DFT results

[r2SCAN] Fe5OsAl2 (space group P42/mcm): density ρ = 8.71 g/cm³, E_coh per atom = 5.00 eV per atom, electronic DOS g(EF) = 0.594 per eV per atom
[r2SCAN] intermetallic AgGaAl2 (space group R-3m): density ρ = 5.80 g/cm³, ΔE vs. competing phases = 45 meV per atom, E_coh per atom = 3.20 eV per atom, electronic DOS g(EF) = 0.30 per eV per atom